Simulation summary

La on Hf's site next to a vacancy of O in HfZrO4 (Pc) (polar orthorhombic phase, Hf and Zr in alternate (001) planes, charge -1, on the O site with 2 Hf at 2.04 to 2.13 Å and 1 Zr at 2.17 Å) was studied in r2SCAN meta-GGA (remark: such values missed their lab check), where its initial-state O 1s core-level binding energy shift relative to the pristine crystal for an atom 2.4 Å from the defect center equals -0.33 eV, its initial-state ΔE$_{B}$(O 1s), defective minus perfect crystal, for a single atom 2.6 Å from the defect centre (lower signed value of 2 site types there) equals -0.23 eV, its initial-state chemical shift of the oxygen 1s binding energy, referenced to the perfect lattice, for the atom with the higher value of 2 distinct kinds lying 2.6 Å from the centre of the defect equals 0.12 eV, its initial-state O 1s core-level binding energy shift relative to the pristine crystal for an atom 2.7 Å from the defect center equals -0.33 eV, its initial-state O 1s core-level binding energy shift relative to the pristine crystal for an atom 2.8 Å from the defect center equals -0.31 eV and its initial-state ΔE$_{B}$(O 1s), defective minus perfect crystal, for a single atom 3.0 Å from the defect centre (lower signed value of 2 site types there) equals -0.14 eV.